Task: estimate the r2SCAN+D3(BJ) result for CO2-III [Cmce] (+1.2% uniaxial strain along [100]).
Answer: calculated bandgap energy 7.21 eV

Task: estimate the PBEsol result for O8P2SrTi [P-3m1, No. 164].
Answer: ΔE$_{f}$ -2.80 eV atom⁻¹

Task: estimate the rVV10 result for C2H6N10S2 [P-1].
Answer: volume per atom 10.6 A^3/atom

Task: estimate the vdW-DF-cx result for U$_{2}$NiZnSn$_{2}$ [P$\bar{6}$m2, No. 187].
Answer: density of states within about 0.2 eV of the Fermi energy 1.470 states/eV per atom, degree of spin polarisation around E$_{F}$ 33.91 % and largest atomic spin magnetic moment 2.164 μ_B

Q: What does PBEsol give for Bi$_{4}$SnSe$_{4}$ [C2/m, No. 12]?
A: The volume per atom is 31.0 A^3/atom.

Q: What does PET-OMat-S (machine-learned potential) give for HfFe$_{6}$Ge$_{4}$Si$_{2}$ [P6/mmm, No. 191]?
A: The volume per atom is 13.1 A^3/atom.

Task: estimate the r2SCAN result for CaCd2SSe2 [Imm2].
Answer: orientationally averaged effective hole mass (harmonic average) 1.292 m₀, G$_{VRH}$ 9.90 GPa, polycrystalline Young's modulus (Hill) 27.76 GPa, Hill-averaged Poisson ratio 0.403 and longitudinal sound velocity v$_{l}$ (polycrystalline) 3.778 km/s

Q: What does r2SCAN give for Mn2GeBr6 [P-31c] (remark: doubtful: it includes the strain energy of another functional's geometry)?
A: The E − E(P$\bar{3}$1m order, 67% unlike pairs) is -0.026 meV per atom.

Task: estimate the PET-OMat-S (machine-learned potential) result for PbHgSe$_{2}$ [P4/mmm, No. 123] (remark: without LO-TO splitting).
Answer: highest phonon wavenumber at q = 0 (without LO–TO splitting) 101 cm-1

Task: estimate the PET-OMat-S (machine-learned potential) result for CeCu3B2 [P6/mmm].
Answer: ΔE$_{f}$ 0.12 eV atom⁻¹

Task: estimate the WC result for TlTe2 [C2/m].
Answer: calculated bandgap energy 0.00 eV

Task: estimate the HSE06+D3(BJ) result for C$_{6}$H$_{16}$O$_{14}$ [P$\bar{1}$, No. 2] ((001) plane strained biaxially by -1%).
Answer: calculated smallest valence-to-conduction band gap at the same k-point 7.049 eV and orientationally averaged effective hole mass (harmonic average) 1.698 m₀